Simulation summary

tetragonal O6SnSr2Zr (space group I4/m) by rigid-ion Morse (force field) (remark: without LO-TO splitting) => highest optical phonon frequency at Γ 903 cm⁻¹
Li2TaNbO6 (space group R-3) by MACE-MPA-0 (machine-learned potential) => bulk modulus B 141 GPa
monoclinic ordered Co2Hf0.5Zr0.5Si2 (space group C2/m) by DFT-PBEsol => average DOS within approximately ±0.2 eV of the Fermi level 0.511 states/eV per atom
rhombohedral Ge9Si5 (space group R3m), -0.8% equibiaxial strain in (0001) by DFT-PBEsol => ε⊥ (normal to the (0001) plane) 0.317 %
AgCoO2 (space group R-3m), +4.5% shear strain between [0001] and [11-20] by DFT (r2SCAN) => theoretical direct band gap 1.321 eV
orthorhombic CoNiPd2 (space group Pmm2) by DFT-PBE => average DOS within approximately ±0.2 eV of the Fermi level 1.119 states/eV per atom, average band velocity magnitude at EF 2.804 10⁵ m/s, near-EF spin polarization -74.68 %, maximum spin magnetic moment on a single atom 1.979 μB, direction-averaged ωp 5.797 eV, mean ρ0 × λ over crystal directions 7.661 10⁻¹⁶ Ω m²
tetragonal Al2LaO6Sc (space group P4/mmm), under an applied pressure of 10 GPa by DFT-PBE => unit-cell parameter a 3.676 Å, c-axis lattice parameter 7.336 Å, crystal density 5.591 g/cm^3, mean distance to the closest neighbouring atom 1.971 Å, d_min(Sc–first shell) 2.538 Å, maximum distance from Sc to its first-shell neighbors 2.599 Å
InSe, isolated sheet by DFT-PBEsol => electron affinity (EA) 4.37 eV